Computed values

(0001) face of ruthenium with 25% of its hcp hollows filled by oxygen in a 2×2 superstructure, S atom (bonded to 3 O and C) of intact adsorbed MeSO3H, areal coverage of 0.99 per square nanometer / RPBE ΔSCF on r2SCAN+rVV10 geometries (remark: not checked against measurements; at best metastable, as a reacted form is lower) / core-level S 2p3/2 binding-energy shift (relative to S bonded to 3 O and C in gaseous MeSO3H, after adding the adsorbate-free surface's work function) -1.35 eV
amorphous HfO₂ bearing 6.7 OH groups per square nanometer, S atom (in ClOS; bonded to O and Cl, and to O of the surface; accepting an H bond from O) of reacted SOCl2 (split into ClO2S (with O from the slab, on Hf) and Cl (on Hf)), areal coverage of 0.84 per square nanometer / PBEsol ΔSCF on r2SCAN+rVV10 geometries (remark: not checked against measurements; one small patch, and a learned potential made the glass; other products may be lower; less sure, as electrons probably drifted into a level that the hole pulls down) / S 2p3/2 BE relative to that of S coordinated to O and 2 Cl in SOCl₂ vapor -3.00 eV
SiO₂ (amorphous, dried, strained and exposed Si, free OH: 1.4/nm²), S atom (bonded to H and C, and to Si of the surface) of intact adsorbed PhSH, areal coverage of 0.69 per square nanometer / r2SCAN ΔSCF on r2SCAN+rVV10 geometries (remark: not checked against measurements; one small patch, and a learned potential made the glass; the surface is metastable, as it has a lower form) / core-level S 2p3/2 binding-energy shift (relative to S bonded to H and C in gaseous PhSH) 1.47 eV / initial-state part of the S 2p3/2 shift (relative to S bonded to H and C in gaseous PhSH) 2.36 eV / final-state (screening) part of the S 2p3/2 shift (relative to S bonded to H and C in gaseous PhSH) -0.89 eV
pristine RuAl(110), S atom (bonded to C, and to Ru and Al of the surface) of intact adsorbed COS, areal coverage of 1.00 per square nanometer / PBEsol ΔSCF on r2SCAN+rVV10 geometries (remark: not checked against measurements; at best metastable, as a reacted form is lower) / ΔEB(S 2p3/2) relative to C-bonded S in COS gas with the surface's pre-adsorption work function added -4.08 eV
bare Mo(110), S atom (bonded to H and C, and to 2 Mo of the surface) of intact adsorbed PhSH, coverage 0.89 per nm² / RPBE ΔSCF on r2SCAN+rVV10 geometries (remark: not checked against measurements; at best metastable, as a reacted form is lower) / core-level S 2p3/2 binding-energy shift (relative to S bonded to H and C in gaseous PhSH, after adding the adsorbate-free surface's work function) -0.82 eV